Calculated properties

Crystal & Symmetry & Case & Functional & Result \\
\hline
LaPtNbO6 & P312, no. 149 & - & r²SCAN & theoretical density 6.93 g/cm3; energy relative to competing phases 77 meV per atom; cohesive energy (E_coh) 6.09 eV atom⁻¹ \\
Ca2Ga2Te5 & Pna21 & no spin & r²SCAN & theoretical density 4.77 g/cm3; cohesive energy (E_coh) 3.38 eV atom⁻¹ \\
SnGe2Si & C2/c, no. 15 & - & r²SCAN & theoretical density 4.90 g/cm3; energy relative to competing phases 77 meV per atom; cohesive energy (E_coh) 3.84 eV atom⁻¹ \\
Hf2TaC2N & P-3m1, no. 164 & - & r²SCAN & theoretical density 13.61 g/cm3; energy relative to competing phases 14 meV per atom; cohesive energy (E_coh) 8.06 eV atom⁻¹; DOS(E_F) 0.26 per eV per atom \\
Ge2VN4 & P63/mmc, no. 194 & - & r²SCAN & theoretical density 5.33 g/cm3; energy relative to competing phases 110 meV per atom; cohesive energy (E_coh) 4.90 eV atom⁻¹; DOS(E_F) 0.02 per eV per atom \\
Zn3NiTe5 & Pbam, no. 55 & - & r2SCAN+rVV10 & theoretical density 6.30 g/cm3; energy relative to competing phases 61 meV per atom; cohesive energy (E_coh) 2.87 eV atom⁻¹; DOS(E_F) 0.16 per eV per atom \\
In4B & P4/mmm, no. 123 & - & r²SCAN & theoretical density 6.73 g/cm3; cohesive energy (E_coh) 3.03 eV atom⁻¹; DOS(E_F) 0.37 per eV per atom \\
Y3AlN4 & P-421c, no. 114 & - & r²SCAN & theoretical density 5.08 g/cm3; energy relative to competing phases 322 meV per atom; cohesive energy (E_coh) 5.94 eV atom⁻¹ \\
BiBeRuO5 & P-1, no. 2 & - & r²SCAN & theoretical density 7.30 g/cm3; energy relative to competing phases 48 meV per atom; cohesive energy (E_coh) 4.92 eV atom⁻¹ \\
Zn2HfO4 & C2/m, no. 12 & - & r²SCAN & theoretical density 7.59 g/cm3; energy relative to competing phases 42 meV per atom; cohesive energy (E_coh) 5.48 eV atom⁻¹ \\
Hg2GeBi4 & I4/mmm, no. 139 & - & r2SCAN+rVV10 & theoretical density 10.62 g/cm3; energy relative to competing phases 194 meV per atom; cohesive energy (E_coh) 2.05 eV atom⁻¹; DOS(E_F) 0.47 per eV per atom \\
BaLa2Re4O12 & Amm2 & - & HSE06 & theoretical density 9.03 g/cm3; energy relative to competing phases 97 meV per atom \\